DFT-r2SCAN gives a Ga atom (with a share of the trapped electrons; neighbours O at 1.92, 1.93 and 2.00 Å; H at 1.96 Å; nearest metal Ga at 2.49 Å; 1.47 Å from the defect) at an O vacancy holding one H (charge -1; as H on metal; the missing O was bonded to 2 Ga and 1 Zn; nearest metals Ga at 1.5 Å, Ga at 1.5 Å, Zn at 2.0 Å, Zn at 3.8 Å and In at 3.8 Å) in amorphous form of InGaZnO4 (remark: not checked against measurements; a learned potential made the glass; metals trap two of the electrons, and in HSE06 such forms are almost never as stable as charge +1; without the cell's charged background, about 0.2 eV higher per unit of positive charge; with the core hole its sign may differ) an initial-state contribution to the Ga 1s binding energy shift from the average over Ga atoms in the defect-free film of 0.11 eV and an initial-state ΔBE(Ga 1s) vs. the same atom without the defect of 0.01 eV.
DFT-r2SCAN gives a Ga atom (bonded to 4 O; 3.96 Å from the defect) at an O vacancy (charge 0; the missing O was bonded to 4 Ga; nearest metals Ga at 1.2 Å, Ga at 1.7 Å, Ga at 2.2 Å, Ga at 2.5 Å and Ga at 3.5 Å) in amorphous form of Ga2O3 (remark: not checked against measurements; a learned potential made the glass; with the core hole its sign may differ) an initial-state contribution to the Ga 1s binding energy shift from the average over Ga atoms in the defect-free film of 0.37 eV and an initial-state ΔBE(Ga 1s) vs. the same atom without the defect of -0.01 eV.
DFT-r2SCAN predicts that a Ga atom (bonded to 4 O; 2.40 Å from the defect) at interstitial H (charge +1; as a hydroxyl; nearest metals Ga at 2.2 Å, Ga at 2.4 Å, Ga at 2.5 Å, In at 2.9 Å and Ga at 3.3 Å) in a-In-Ga-O (cation ratio In:Ga = 1:2) (remark: not checked against measurements; a learned potential made the glass; without the cell's charged background, about 0.2 eV higher per unit of positive charge; with the core hole its sign may differ) has an initial-state contribution to the Ga 1s binding energy shift from the average over Ga atoms in the defect-free film of 0.34 eV and an initial-state ΔBE(Ga 1s) vs. the same atom without the defect of 0.17 eV.
DFT-r2SCAN predicts that a Ga atom (bonded to 5 O; to 4 O without the defect; 2.49 Å from the defect) at interstitial H (charge -1; as a hydroxyl; nearest metals Ga at 2.5 Å, Zn at 2.6 Å, Ga at 2.7 Å, Zn at 2.7 Å and Zn at 2.9 Å) in a-Ga-Zn-O (cation ratio Ga:Zn = 2:1) (remark: not checked against measurements; a learned potential made the glass; metals trap two of the electrons; includes a lasting rearrangement of the glass; without the cell's charged background, about 0.2 eV higher per unit of positive charge; with the core hole its sign may differ) has an initial-state contribution to the Ga 1s binding energy shift from the average over Ga atoms in the defect-free film of -0.06 eV and an initial-state ΔBE(Ga 1s) vs. the same atom without the defect of -0.48 eV.